First-principles data

Mg2IrGa (P6_3/mmc) was studied in DFT-r2SCAN, where its Re(ε) at 633 nm equals 1.2 and its imaginary relative permittivity (2nk) at 633 nm equals 14.

Y2PtAl3 (R-3m) was studied in DFT-r2SCAN, where its Re(ε) at 633 nm equals -7.4 and its imaginary relative permittivity (2nk) at 633 nm equals 17.

CuZn6Ga (P4/mmm) was studied in DFT-r2SCAN, where its Re(ε) at 633 nm equals -33 and its imaginary relative permittivity (2nk) at 633 nm equals 8.5.

Within DFT-r2SCAN, Sc6Mg2CS (Fm-3m) is found to have a Re(ε) at 633 nm of 3.6 and an imaginary relative permittivity (2nk) at 633 nm of 21.

ScTiAl4 (F-43m) was studied in DFT-r2SCAN, where its Re(ε) at 633 nm equals 1.3 and its imaginary relative permittivity (2nk) at 633 nm equals 33.

Within DFT-r2SCAN, BaCuMgSe3 (Cmcm) is found to have a Re(ε) at 633 nm of 3.0 and an imaginary relative permittivity (2nk) at 633 nm of 0.55.

Ti4CSe5 (C2/m) was studied in DFT-r2SCAN, where its Re(ε) at 633 nm equals 3.5 and its imaginary relative permittivity (2nk) at 633 nm equals 13.

InGa5 (Cmmm) was studied in DFT-r2SCAN, where its Re(ε) at 633 nm equals -56 and its imaginary relative permittivity (2nk) at 633 nm equals 22.